First-principles data

ordered Hf₀.₆Ti₀.₄Se₁.₈Te₀.₂ (P3m1, no. 156), neutral interstitial hydrogen, relative to the pure elements, supercell of 45 atoms; r2SCAN (remark: doubtful: it includes the strain energy of another functional's geometry); formation enthalpy: 0.9 eV
CaLaCuTe₃ (Cmcm, no. 63), neutral copper self-interstitial, relative to the pure elements, supercell of 36 atoms; r2SCAN+SOC (remark: doubtful: it includes the strain energy of another functional's geometry); formation enthalpy: 1.3 eV
Be17Hf2 (R-3m), neutral Hf vacancy, 38-atom cell, Be-rich; PET-MAD-S 1.6 (machine-learned potential); formation enthalpy: 2.9 eV
LiAlPb₂O₆ (R3, no. 146), neutral oxygen self-interstitial, relative to the pure elements, supercell of 40 atoms; PBEsol; formation enthalpy: 1.6 eV
ordered GaP₀.₃₇₅As₀.₆₂₅ (Cm, no. 8), neutral arsenic vacancy (site 2 of 5), relative to the pure elements, supercell of 32 atoms; SevenNet-l3i5 (machine-learned potential); formation enthalpy: 2.6 eV
Nb₆PtAl (Pm3̄, no. 200), neutral niobium on the aluminum site, relative to the pure elements, supercell of 32 atoms; PET-MAD-S 1.6 (machine-learned potential); formation enthalpy: 0.7 eV
Hg4SSe3 (Pmm2), neutral Se-on-S antisite, 32-atom cell, from the pure elements; PBEsol; formation enthalpy: 0.0 eV
LaYSc₆ (P6̄m2, no. 187), neutral yttrium self-interstitial, relative to the pure elements, supercell of 24 atoms; r2SCAN+SOC (remark: doubtful: it includes the strain energy of another functional's geometry); formation enthalpy: 1.3 eV